Within HSE, a monoclinic KFeAgF6(100) slab [C2] (thickness t = 5.9 Å) is found to have an E_vac − E_CBM of 5.83 eV.

Within HSE, a rhombohedral Sc2S3(10-10) slab [R-3c] (thickness t = 3.7 Å) is found to have an E_vac − E_CBM of 3.54 eV.

Within r2SCAN+rVV10, a Na(Li) center in a sheet of Li2PdI6 (1 out of 8) is found to have an E_vac − E_CBM of 5.51 eV.

The (010) surface of ScNbO4 [C2/c] (15.7 Å film) was studied in HSE (remark: doubtful: the cells may differ in a second way, such as a distortion that only some of them made, so their differences needn't come from the stated change), where its E_vac − E_CBM equals 2.79 eV.